Computed values

* defect complex of an oxygen vacancy and an added nitrogen atom near the a-SiO2/a-InGaZnO4 heterointerface (model 2), 1.2 Å into the amorphous InGaZnO4 from interface 1: HISS (remark: one site in one model; one charge is only metastable; the glass itself may hold the carrier; the defect moves or rebonds away from this site; a nearby site is lower; a lower state of another sort isn't counted; includes a wider rearrangement of the stack; an unsure charge correction; its depth differs with its charge; the same calculation in HSE06 missed its lab check) thermodynamic transition level ε(+4/+3) relative to the valence band maximum of amorphous InGaZnO4 4.04 eV